crystal & symmetry & case & method & result & lab value \\
\hline
trigonal AlGa$_5$As$_6$ & P3m1 & - & RPBE & calculated largest E$_g$ near the Fermi energy 0.523 eV; calculated ε(lowest unoccupied) − ε(highest occupied) 0.523 eV & - \\
monoclinic ordered Ga$_{0.2}$Al$_{0.8}$P & Cm & neutral P antisite on the Al site (P$_{\mathrm{Al}}$) (site 2 of 4), 30-atom cell & HSEsol & calculated largest E$_g$ near the Fermi energy 1.126 eV; calculated ε(lowest unoccupied) − ε(highest occupied) 0.264 eV & - \\
tetragonal SnZrSr$_2$O$_6$ & I4/m & Pb-on-Sr substitution (Pb$_{\mathrm{Sr}}$), 1 in 6 & HSE03 & calculated largest E$_g$ near the Fermi energy 4.800 eV; calculated ε(lowest unoccupied) − ε(highest occupied) 4.800 eV & - \\
SnSiS4 & P-4m2 & - & r²SCAN+rVV10 & calculated largest E$_g$ near the Fermi energy 1.678 eV; calculated ε(lowest unoccupied) − ε(highest occupied) 1.678 eV & - \\
rhombohedral WNbLiO$_6$ & R3 & - & HSE06@PBE & calculated largest E$_g$ near the Fermi energy 4.561 eV; calculated ε(lowest unoccupied) − ε(highest occupied) 4.561 eV & - \\
CdZnTe2 & P-4m2 & - & PBE+D3(BJ) & calculated largest E$_g$ near the Fermi energy 0.933 eV; calculated ε(lowest unoccupied) − ε(highest occupied) 0.933 eV & - \\
BaSrF2ClI & Pm & Te substituting for Cl (9-fold site), 12.5% Te & HSE06+D3(BJ)-ATM & calculated largest E$_g$ near the Fermi energy 2.915 eV; calculated ε(lowest unoccupied) − ε(highest occupied) 1.462 eV; net magnetic moment of the simulation cell (spin only) 1 μB; largest on-site spin moment 0.565 μB & - \\
Sn2GeSiO8 & C2/m & Bi substituting for Sn, 1 in 6 & rSCAN & calculated largest E$_g$ near the Fermi energy 1.057 eV; calculated ε(lowest unoccupied) − ε(highest occupied) 0.000 eV & - \\
Mo4S3Te5 & Cm & As substituting for S (site 3 of 3), 16.7% As & rVV10 & calculated largest E$_g$ near the Fermi energy 0.261 eV; calculated ε(lowest unoccupied) − ε(highest occupied) 0.000 eV & - \\
CdI2-type magnesium iodide & P$\bar{3}$m1 & S-on-I substitution (S$_{\mathrm{I}}$), 1 in 18 & HSEsol & calculated largest E$_g$ near the Fermi energy 3.230 eV; calculated ε(lowest unoccupied) − ε(highest occupied) 1.228 eV; net magnetic moment of the simulation cell (spin only) 1 μB; largest on-site spin moment 0.447 μB & - \\
cubic ordered Mg$_{0.75}$Zn$_{0.25}$O & Pm$\bar{3}$m & Bi-on-Mg substitution (Bi$_{\mathrm{Mg}}$), 16.7% Bi & PBE & calculated largest E$_g$ near the Fermi energy 1.598 eV; calculated ε(lowest unoccupied) − ε(highest occupied) 0.000 eV & - \\
monoclinic ordered SnS$_{1.75}$Se$_{0.25}$ & Pm & - & r²SCAN+D3(BJ) & calculated largest E$_g$ near the Fermi energy 1.253 eV; calculated ε(lowest unoccupied) − ε(highest occupied) 1.253 eV & - \\
tetragonal LiRbSe & P4/nmm & - & HSE06 & calculated largest E$_g$ near the Fermi energy 3.316 eV; calculated ε(lowest unoccupied) − ε(highest occupied) 3.316 eV & - \\
rhombohedral Al$_2$Ga$_2$InN$_5$ & R3m & neutral missing N atom (v$_{\mathrm{N}}$) (site 3 of 5), 30-atom cell & PBEsol & calculated largest E$_g$ near the Fermi energy 1.101 eV; calculated ε(lowest unoccupied) − ε(highest occupied) 0.000 eV & - \\
cubic SrTiO3 & Pm-3m & - & PBE & calculated largest E$_g$ near the Fermi energy 1.832 eV; calculated ε(lowest unoccupied) − ε(highest occupied) 1.832 eV & band gap = 3.3 eV (perovskite) \\
rhombohedral Al$_4$Ga$_3$P$_7$ & R3m & - & HSE06@PBE & calculated largest E$_g$ near the Fermi energy 2.262 eV; calculated ε(lowest unoccupied) − ε(highest occupied) 2.262 eV & - \\